Calculated properties

Calculations on monoclinic Br1 Cd1 Ga1 Se2 (P2/m) with PBEsol yield a ΔEf of -0.42 eV per atom.
Calculations on tetragonal O6 Ti1 Zr2 (I4/mmm) with revPBE (remark: doubtful: it includes the strain energy of another functional's geometry) yield a ΔEf of -3.11 eV per atom.
With rev-vdW-DF2, we obtain for rhombohedral C1 Cd1 Te2 (R3m) a ΔEf of 0.77 eV per atom.
With PBEsol, we obtain for trigonal Al3 As1 P1 Sb1 (P3m1) a ΔEf of -0.31 eV per atom.
With SevenNet-l3i5 (machine-learned potential), we obtain for tetragonal Al1 Ga1 In1 N3 (I4mm) a ΔEf of -0.23 eV per atom.
With vdW-DF, we obtain for hexagonal Mo1 Re1 Se4 (P-6m2) (remark: doubtful: it includes the strain energy of another functional's geometry) a ΔEf of -0.28 eV per atom.
With PBE, we obtain for hexagonal C2 Si1 Zr1 (P63mc) a ΔEf of 0.00 eV per atom.
Calculations on monoclinic Fe1 Ge3 O8 Rb1 (C2) with PBE+U yield a ΔEf of -2.06 eV per atom.